Computed values

Task: estimate the r2SCAN+D3(BJ) result for PdSiS4 in No. 12.
Answer: hole conductivity effective mass (directional harmonic mean) 0.905 m_0

Task: estimate the r2SCAN+D3(BJ) result for Ca2SrWO6 in C2/m (remark: doubtful).
Answer: hole conductivity effective mass (directional harmonic mean) 2.868 m_0

Task: estimate the MGGAC result for intermetallic HfRuAl2 in No. 216.
Answer: hole conductivity effective mass (directional harmonic mean) 0.483 m_0

Q: What does mTASK give for the sodium actinium lutetium selenide Na2AcLuSe4 in No. 10?
A: The hole conductivity effective mass (directional harmonic mean) is 0.698 m_0.

Task: estimate the revTPSS result for the rubidium potassium calcium hydride RbKCaH4 in No. 107 (remark: doubtful).
Answer: hole conductivity effective mass (directional harmonic mean) 2.245 m_0

Task: estimate the r2SCAN+SOC result for RbTlPdF3Br in No. 6 (remark: doubtful).
Answer: hole conductivity effective mass (directional harmonic mean) 2.462 m_0

Q: What does r2SCAN give for HgPb2ICl3 in Cm?
A: The hole conductivity effective mass (directional harmonic mean) is 0.716 m_0 and the highest phonon frequency at q = 0 for the cell used in the calculation is 181.8 cm^-1.

Q: What does r2SCAN give for LiAsSe2 in R3m?
A: The hole conductivity effective mass (directional harmonic mean) is 0.467 m_0.

Task: estimate the LDA result for Ca3Se2Te in No. 164.
Answer: hole conductivity effective mass (directional harmonic mean) 0.368 m_0

Task: estimate the PBEsol result for the strontium copper silver fluoride Sr2CuAgF8 in No. 69 (remark: doubtful).
Answer: hole conductivity effective mass (directional harmonic mean) 2.337 m_0

Q: What does PBEsol give for the cesium thallium indium bromide CsTlIn2Br4 in No. 10 (remark: doubtful)?
A: The hole conductivity effective mass (directional harmonic mean) is 1.028 m_0.

Task: estimate the vdW-DF3-opt2 result for CsAg2RhCl6 in R-3 (remark: doubtful).
Answer: hole conductivity effective mass (directional harmonic mean) 2.248 m_0

Q: What does r2SCAN give for GeSbO2I in I4mm (remark: doubtful)?
A: The hole conductivity effective mass (directional harmonic mean) is 0.614 m_0.

Q: What does r2SCAN give for B3N2P in Imm2 (remark: doubtful)?
A: The hole conductivity effective mass (directional harmonic mean) is 0.354 m_0.

Q: What does r2SCAN give for Ba2La4SO7 in No. 160 (remark: doubtful)?
A: The hole conductivity effective mass (directional harmonic mean) is 2.497 m_0.

Q: What does r2SCAN give for the strontium zinc oxide Sr3ZnO4 in No. 121?
A: The hole conductivity effective mass (directional harmonic mean) is 3.772 m_0.

Task: estimate the WC result for MgCd4SSe4 in No. 44.
Answer: hole conductivity effective mass (directional harmonic mean) 0.258 m_0

Q: What does rVV10 give for C3BrN in P21/m (remark: doubtful)?
A: The hole conductivity effective mass (directional harmonic mean) is 1.373 m_0.

Q: What does PBEsol give for SnSi5C6 in No. 156?
A: The hole conductivity effective mass (directional harmonic mean) is 0.612 m_0, the G_Hill is 156.3 GPa, the VRH Young's modulus is 372.6 GPa, the C11 is 429.6 GPa and the C12 is 105.3 GPa.

Task: estimate the N12 result for Sn4HgPbS2Te4 in No. 8 (remark: doubtful).
Answer: hole conductivity effective mass (directional harmonic mean) 0.518 m_0

Q: What does PBEsol give for RbCsPtC2 in P3m1 (remark: doubtful)?
A: The hole conductivity effective mass (directional harmonic mean) is 0.345 m_0.

Task: estimate the PBEsol result for Na2AsH in I4mm.
Answer: hole conductivity effective mass (directional harmonic mean) 0.325 m_0, G_Hill 10.73 GPa, VRH Young's modulus 27.33 GPa, C11 46.59 GPa and C12 7.67 GPa

Task: estimate the r2SCAN result for Bi4Se3O4 in No. 38 (remark: doubtful).
Answer: hole conductivity effective mass (directional harmonic mean) 0.457 m_0

Task: estimate the HSE06+D3(BJ) result for In2Al2Te3S3 in Cm.
Answer: hole conductivity effective mass (directional harmonic mean) 0.424 m_0 and highest phonon frequency at q = 0 for the cell used in the calculation 472.1 cm^-1